Al<sub>3</sub>NP<sub>2</sub> (space group P3m1, trigonal) / r2SCAN+rVV10 / elastic stiffness c33: 255.3 GPa / elastic stiffness c44: 49.02 GPa / ν<sub>H</sub>: 0.284 / Vickers hardness (empirical model): 8.338 GPa / isotropic aggregate V<sub>P</sub>: 8.409 km s⁻¹ / transverse sound velocity v<sub>t</sub> of the polycrystalline aggregate: 4.617 km s⁻¹
SiGe (space group Pmm2) / PBEsol / calculated lowest direct bandgap: 0.460 eV
Ga<sub>2</sub>Al<sub>2</sub>AsSb<sub>3</sub> (space group R3m, rhombohedral), uniaxial [0001] strain of -0.75% / r²SCAN / lowest optical-branch frequency at the BZ center (negative for an imaginary mode): 39.91 cm⁻¹
YGe<sub>2</sub>TaO<sub>8</sub> (space group I-4m2, tetragonal) / MACE-MPA-0 (machine-learned potential) / formation energy per atom: -2.52 eV per atom